Formula & Space group & System & Functional & Result \\
\hline
Ba$_{4}$Zn$_{2}$Sb$_{3}$P & #8 & - & DFT-r2SCAN & electron band mass 0.65 m₀ \\
Lu2PtO2 & I4/mmm & on the lattice of La2PtO2 & MS2 & density of states within about 0.2 eV of the Fermi energy 0.095 states/eV per atom \\